r2SCAN predicts that Sr3UZr2N6 (C2/m, no. 12) has an atomic volume of 15.1 Å³ per atom.
r2SCAN predicts that Mn4CoRu3 (P4/mmm, no. 123) has an atomic volume of 13.0 Å³ per atom.
r²SCAN+U gives CaFeF4 (I4/mcm, no. 140) an atomic volume of 12.7 Å³ per atom.
r2SCAN predicts that ScTiPt2 (Pmma, no. 51) has an atomic volume of 16.6 Å³ per atom.